Calculated properties

When ordered VZrSe3.5Te0.5 (space group Pm) is calculated with vdW-DF, the density of states within about 0.4 eV of the Fermi energy is 0.531 states/eV per atom, the near-EF spin polarization is 71.05 % and the maximum atom-resolved spin moment is 1.488 Bohr magnetons.

When Hf6CN5 (space group C2/m) (-1.6% uniaxial strain along [010]) is calculated with GGA-PBEsol, the density of states within about 0.4 eV of the Fermi energy is 0.261 states/eV per atom, the strain energy is 3.786 meV/atom and the uniaxial stress σ (positive in tension) is -6.646 GPa.

When LaCu3O4 (space group Pm-3n) (at 4 GPa) is calculated with GGA-PBEsol, the density of states within about 0.4 eV of the Fermi energy is 0.394 states/eV per atom.

We ran r2SCAN meta-GGA on C26H12Br4FeO2S12 (space group C2/c) (+1% biaxial strain in the (001) plane) and found that its density of states within about 0.4 eV of the Fermi energy is 0.082 states/eV per atom, its near-EF spin polarization is -25.50 % and its maximum atom-resolved spin moment is 3.844 Bohr magnetons.

When TiRhCoCd (space group I-4m2) (on the lattice of TiRhCoIn) is calculated with HISS, the density of states within about 0.4 eV of the Fermi energy is 0.164 states/eV per atom.

We ran r2SCAN meta-GGA on Y3HfZn2Al6 (space group R3m) (on the lattice of HfSc3Zn2Al6) and found that its density of states within about 0.4 eV of the Fermi energy is 0.534 states/eV per atom.

When V6MnCo (space group Cmmm) (at 2.5 GPa) is calculated with GGA-PBEsol, the density of states within about 0.4 eV of the Fermi energy is 0.854 states/eV per atom.

When Ti3TaCo4Cu4 (space group Pmm2) is calculated with HISS, the density of states within about 0.4 eV of the Fermi energy is 0.535 states/eV per atom.

We ran SCAN+rVV10 on Sr2W3O8 (space group C2/m) (on the lattice of Sr2V3O8) (remark: doubtful: a missing or small moment may come from starting with too little spin, or none) and found that its density of states within about 0.4 eV of the Fermi energy is 0.409 states/eV per atom.

We ran GGA-PBEsol on Sr2Mg2ZnAu3Ga4 (space group Cm) (remark: doubtful) and found that its density of states within about 0.4 eV of the Fermi energy is 0.359 states/eV per atom.

We ran GGA-PBEsol on Ba2Pd3P3 (space group Immm) and found that its density of states within about 0.4 eV of the Fermi energy is 0.383 states/eV per atom, its arithmetic mean of the Voigt and Reuss shear moduli is 43.45 GPa, its Young's modulus (Voigt–Reuss–Hill average) is 113.2 GPa, its isotropic Poisson ratio (VRH) is 0.303, its vL (polycrystal) is 4.641 km s⁻¹ and its transverse wave speed cT in a polycrystalline solid is 2.468 km s⁻¹.

We ran HSE12s on TaCoNiGa (space group P4/nmm) and found that its density of states within about 0.4 eV of the Fermi energy is 0.282 states/eV per atom, its near-EF spin polarization is -21.51 % and its maximum atom-resolved spin moment is 1.816 Bohr magnetons.

We ran revTPSS on MoSeTe (space group Pm) and found that its density of states within about 0.4 eV of the Fermi energy is 0.320 states/eV per atom.

When NiAg (space group Pmma) (no spin) is calculated with GGA-PBEsol, the density of states within about 0.4 eV of the Fermi energy is 1.719 states/eV per atom and the ΔE relative to the ferromagnetic (FM) start is 2.62 meV per Ni atom.

When Ir2CoPdSi2 (space group P3m1) is calculated with HSEsol, the density of states within about 0.4 eV of the Fermi energy is 0.284 states/eV per atom, the near-EF spin polarization is -7.79 % and the maximum atom-resolved spin moment is 2.146 Bohr magnetons.

When ordered Hf2.5Ti1.5Cr3 (space group Pm) is calculated with HSE12s, the density of states within about 0.4 eV of the Fermi energy is 0.797 states/eV per atom.

We ran GGA-PBEsol on Zr6CN4O (space group C2) and found that its density of states within about 0.4 eV of the Fermi energy is 0.308 states/eV per atom.

When Mn2C (space group Pnnm) (spins parallel) is calculated with HSE12, the density of states within about 0.4 eV of the Fermi energy is 0.254 states/eV per atom, the near-EF spin polarization is -31.37 % and the maximum atom-resolved spin moment is 2.717 Bohr magnetons.

When ordered LaZnAl0.75In0.25 (space group Pm) (-0.75% uniaxial strain along [100]) is calculated with r2SCAN meta-GGA, the density of states within about 0.4 eV of the Fermi energy is 0.523 states/eV per atom, the strain energy is 0.341 meV/atom and the uniaxial stress σ (positive in tension) is -0.646 GPa.

We ran sX-LDA on HfWN2 (space group P-6) (+1.6% biaxial strain in the (10-10) plane, other dimensions held) and found that its density of states within about 0.4 eV of the Fermi energy is 0.149 states/eV per atom.

We ran DFT-LDA on Sc7Ni2Te2 (space group Imm2) (+1.5% uniaxial strain along [100]) and found that its density of states within about 0.4 eV of the Fermi energy is 1.001 states/eV per atom.

We ran rSCAN on VNi2Si3 (space group Ibam) and found that its density of states within about 0.4 eV of the Fermi energy is 0.488 states/eV per atom.

When ordered TiIrSi0.5Ge0.5 (space group P2_1/m) (at 8 GPa) is calculated with r2SCAN meta-GGA, the density of states within about 0.4 eV of the Fermi energy is 0.605 states/eV per atom.

When Sr3TiAl2O9 (space group P-3m1) is calculated with DFT-LDA, the density of states within about 0.4 eV of the Fermi energy is 0.562 states/eV per atom.

We ran OFR2 on HfNbF6 (space group P4/mmm) (P4/mmm order with 67% unlike pairs) and found that its density of states within about 0.4 eV of the Fermi energy is 0.683 states/eV per atom and its energy relative to the ordered Fm-3m structure is -2.935 meV/atom.

We ran r2SCAN meta-GGA on Rh4AuMg3 (space group I4_1/amd) and found that its density of states within about 0.4 eV of the Fermi energy is 0.807 states/eV per atom and its energy relative to the ordered P4/mmm structure is -10.42 meV/atom.

We ran r2SCAN-L on CaNi2Pd2Ga6 (space group Amm2) and found that its density of states within about 0.4 eV of the Fermi energy is 0.374 states/eV per atom.

We ran r2SCAN meta-GGA on NbMo2O6 (space group P42/mnm) (-3% biaxial strain in the (100) plane) and found that its density of states within about 0.4 eV of the Fermi energy is 0.347 states/eV per atom, its strain energy is 18.26 meV/atom and its mean in-plane stress (negative in compression) is -8.276 GPa.

We ran HLE17 on Hf2Co3Zn (space group P-3m1) and found that its density of states within about 0.4 eV of the Fermi energy is 0.481 states/eV per atom, its near-EF spin polarization is 14.90 % and its maximum atom-resolved spin moment is 1.145 Bohr magnetons.

When NiZn13 (space group C2/m) is calculated with HSEsol, the density of states within about 0.4 eV of the Fermi energy is 0.187 states/eV per atom.

We ran HSE06 hybrid DFT on NbWMn4 (space group P-3m1) and found that its density of states within about 0.4 eV of the Fermi energy is 0.813 states/eV per atom.

When Ge5C (space group Fmmm) (on the lattice of Si5C) is calculated with r2SCAN meta-GGA, the density of states within about 0.4 eV of the Fermi energy is 0.152 states/eV per atom.